Q: What does rSCAN give for the (010) face of CaAs2 (#62) (film 9.4 angstroms in thickness)?
A: The VBM depth below vacuum is 4.10 eV.

Q: What does TM give for the (11-20) face of SnPbK2As2 (#156) (film 8.4 angstroms in thickness)?
A: The VBM depth below vacuum is 3.28 eV.

Q: What does HISS give for the (010) surface of CuCdAlTe3 (Cm) (6.5 Å film)?
A: The VBM depth below vacuum is 5.81 eV.

Task: estimate the DFT-PBEsol result for the (100) face of ZnCd4SeTe4 (#119) (film 9.0 angstroms in thickness).
Answer: VBM depth below vacuum 5.28 eV

Q: What does vdW-DF2 give for the (100) surface of ZnTe (P42/mnm) (14.8 Å film)?
A: The VBM depth below vacuum is 5.53 eV.
Experiment gives ZnTe (phase not stated) an ionisation energy of 5.76 eV (photothreshold).

Q: What does DFT-HSE06 give for a 2D form of LaOAt?
A: The VBM depth below vacuum is 6.61 eV.

Task: estimate the HSE12s result for a 2D form of PdGeSe4 (#10) (2-layer stack).
Answer: VBM depth below vacuum 6.15 eV

Task: estimate the MGGAC result for a 2D form of CrPS3Te.
Answer: VBM depth below vacuum 6.47 eV

Task: estimate the r²SCAN+rVV10 result for a 2D form of CdCa2I6 (#162) (1-layer).
Answer: VBM depth below vacuum 6.98 eV

Q: What does HISS give for the (010) surface of Ga6P5Sb (Cm) (11.7 Å film)?
A: The VBM depth below vacuum is 5.39 eV.

Q: What does HISS give for the (11-20) face of Ba4SSe3 (#166) (film 11.5 angstroms in thickness)?
A: The VBM depth below vacuum is 4.52 eV.

Task: estimate the mTASK result for the (11-20) surface of Mg2SeTe (P3m1) (13.2 Å film).
Answer: VBM depth below vacuum 6.26 eV

Task: estimate the HSEsol result for the (010) face of SrSbO2Cl (#11) (film 8.3 angstroms in thickness).
Answer: VBM depth below vacuum 6.12 eV

Q: What does MGGAC give for a 2D form of HfSSe (#11) (2-layer stack)?
A: The VBM depth below vacuum is 6.53 eV.

Task: estimate the rVV10 result for a 2D form of NbTlOBr4 (#5) (1-layer).
Answer: VBM depth below vacuum 6.78 eV

Q: What does DFT-r2SCAN give for the (11-20) surface of CdGeTeO6 (P312) (10.1 Å film)?
A: The VBM depth below vacuum is 7.54 eV.

Task: estimate the HSEsol+SOC result for the (100) face of ZnBaP (#12) (film 11.4 angstroms in thickness) (remark: doubtful: this k-mesh is coarse for a metal).
Answer: VBM depth below vacuum 3.34 eV

Q: What does SCAN+rVV10 give for the (11-20) face of In4ZnP4S (#160) (film 8.2 angstroms in thickness)?
A: The VBM depth below vacuum is 5.51 eV.

Task: estimate the r²SCAN+rVV10 result for the (11-20) face of AgNa4I5 (#166) (film 8.9 angstroms in thickness).
Answer: VBM depth below vacuum 5.68 eV

Q: What does DFT-PBEsol give for the (11-20) face of Pb3MgS2Se2 (#160) (film 10.3 angstroms in thickness)?
A: The VBM depth below vacuum is 4.64 eV.

Task: estimate the DFT-HSE06 result for the (010) face of SnCr2Ag2S6 (#12) (film 10.7 angstroms in thickness).
Answer: VBM depth below vacuum 6.28 eV

Task: estimate the DFT (LDA) result for the (001) face of CdNa2SiSe4 (#121) (film 9.9 angstroms in thickness).
Answer: VBM depth below vacuum 5.70 eV

Q: What does DFT (LDA) give for the (100) face of MnCaCsCl6 (#5) (film 3.5 angstroms in thickness)?
A: The VBM depth below vacuum is 6.83 eV.

Q: What does r²SCAN+D3(BJ)+SOC give for the (001) face of Y2MgF8 (#12) (film 12.9 angstroms in thickness)?
A: The VBM depth below vacuum is 8.33 eV.

Task: estimate the SCAN+rVV10 result for the (010) face of HgAg2SiS3Se (#8) (film 3.9 angstroms in thickness).
Answer: VBM depth below vacuum 5.78 eV

Task: estimate the DFT-r2SCAN result for the (010) face of tin monoxide (#19) (film 13.6 angstroms in thickness).
Answer: VBM depth below vacuum 5.00 eV
Experimentally, SnO (P4/nmm) has an ionisation energy of 4.65 eV (film, p-type, measured in air, photoelectron spectroscopy in air).

Q: What does DFT-HSE06 give for the (100) face of Zn2BeSSe2 (#44) (film 5.7 angstroms in thickness)?
A: The VBM depth below vacuum is 6.35 eV.

Task: estimate the HISS result for the (11-20) surface of corundum-type In2O3 (R-3c) (11.0 Å film).
Answer: VBM depth below vacuum 8.18 eV
In experiments on In2O3 (Ia-3), the ionisation energy is 8.15 eV.

Q: What does DFT-r2SCAN give for the (001) surface of RbClF (I4/mmm) (9.2 Å film)?
A: The VBM depth below vacuum is 6.32 eV.

Q: What does DFT-PBEsol give for a thin film exposing the (10-10) face of Na3Sr3Sb2Bi (thickness t ≈ 14 Å (ordered-cell indices), Eu substitution at the outermost Sr sites)?
A: The VBM depth below vacuum is 2.68 eV.

Task: estimate the DFT-PBEsol result for the (100) surface of Ba2InO3Br (P4/nmm) (8.5 Å film).
Answer: VBM depth below vacuum 4.99 eV

Task: estimate the DFT-r2SCAN result for the (010) face of InCsBr3 (#2) (film 15.0 angstroms in thickness).
Answer: VBM depth below vacuum 6.00 eV